Al$_{6}$Co$_{5}$Pd [Cmmm, #65] was studied in DFT-PBEsol, where its density of states within about 0.4 eV of the Fermi energy equals 0.517 states/eV per atom, its spin polarisation of the electronic states near the Fermi level equals 17.29 % and its largest single-site spin moment (m$_{max}$) equals 0.301 μ_B. O$_{8}$V$_{3}$W [P2/m, #10] was studied in r²SCAN+rVV10, where its density of states within about 0.4 eV of the Fermi energy equals 0.369 states/eV per atom, its spin polarisation of the electronic states near the Fermi level equals 88.65 % and its largest single-site spin moment (m$_{max}$) equals 1.408 μ_B. Al$_{6}$CuLa$_{6}$Si$_{4}$Zn [P$\bar{6}$2m, #189] was studied in DFT-r2SCAN, where its density of states within about 0.4 eV of the Fermi energy equals 0.408 states/eV per atom. Within DFT-r2SCAN, Co$_{2}$Ni$_{2}$RuSi$_{10}$ [R3m, #160] ((0001) biaxial strain, ε = -3.6%) is found to have a density of states within about 0.4 eV of the Fermi energy of 0.238 states/eV per atom, a total energy per atom referenced to zero strain of 39.91 meV atom⁻¹ and a direction-averaged in-plane stress σ$_{ip}$ (positive for tension) of -12.79 GPa. Within mBEEF, Fe$_{2}$Ni$_{9}$Si [P4/mmm, #123] is found to have a density of states within about 0.4 eV of the Fermi energy of 0.589 states/eV per atom, a spin polarisation of the electronic states near the Fermi level of -52.84 % and a largest single-site spin moment (m$_{max}$) of 3.177 μ_B. Co$_{5}$Fe$_{7}$NiPt [P4mm, #99] (at p = 5 GPa) was studied in DFT-PBEsol, where its density of states within about 0.4 eV of the Fermi energy equals 0.954 states/eV per atom, its spin polarisation of the electronic states near the Fermi level equals -59.41 % and its largest single-site spin moment (m$_{max}$) equals 2.732 μ_B. Within DFT-r2SCAN, GaN$_{2}$Ti$_{3}$ [P6$_{3}$/mmc, #194] (at p = 2.5 GPa) is found to have a density of states within about 0.4 eV of the Fermi energy of 0.462 states/eV per atom. GeSi$_{6}$SnSr$_{4}$Zn$_{8}$ [I$\bar{4}$2m, #121] was studied in DFT (LDA), where its density of states within about 0.4 eV of the Fermi energy equals 0.192 states/eV per atom. Hg$_{3}$SSnTe$_{3}$ [Cm, #8] was studied in DFT (LDA), where its density of states within about 0.4 eV of the Fermi energy equals 0.282 states/eV per atom. In5Te6 [C2/m] (-3% biaxial strain in the (010) plane) was studied in DFT-PBEsol, where its density of states within about 0.4 eV of the Fermi energy equals 0.287 states/eV per atom, its total energy per atom referenced to zero strain equals 12.02 meV atom⁻¹ and its direction-averaged in-plane stress σ$_{ip}$ (positive for tension) equals -2.306 GPa. InSb [Pmna] (+1.5% uniaxial strain along [001]) was studied in DFT (LDA), where its density of states within about 0.4 eV of the Fermi energy equals 0.529 states/eV per atom. Within rMS-RPBEl, TaNb2Ni2Al7 [Cm] (at 8 GPa) is found to have a density of states within about 0.4 eV of the Fermi energy of 0.566 states/eV per atom.